Calculated properties

Compound & System & Functional & Remark & Most stable charge state over the full E$_F$ range of the a-In$_3$GaZn$_2$O$_8$ bandgap [e] \\
\hline
W_In-H complex near the a-Al$_2$O$_3$/a-In$_3$GaZn$_2$O$_8$ interface & within non-crystalline In$_3$GaZn$_2$O$_8$, 6.5 Å from interface no. 1 & DFT-r2SCAN & one site in one model; shallow levels aren't counted & 4 \\
Sn on In's site near the interface of amorphous HfO2 on amorphous In3GaZn2O8 & 3.1 Å into the amorphous In3GaZn2O8 from interface 1 & DFT-HSE06 & one site in one model; shallow levels aren't counted & 1 \\